r²SCAN+rVV10 gives MnB12H12 (space group C2/m) a total magnetic moment per atom of 0.0 μB/atom. r2SCAN meta-GGA predicts that Cr2 Ni9 Zn1 (space group P4/mmm) has a total magnetic moment per atom of 0.2 μB/atom. r²SCAN+rVV10 gives Cl6 Cs1 In2 Pu1 (space group P1) a total magnetic moment per atom of 0.5 μB/atom. r2SCAN meta-GGA gives Ca8 Mg4 Sr1 (space group I4/mmm) a total magnetic moment per atom of 0.0 μB/atom.